DFT results

When Ca2AuAg in Fm-3m is calculated with r²SCAN, the electronic DOS in a window of about ±0.4 eV centered on the Fermi energy is 0.600 states/eV per atom.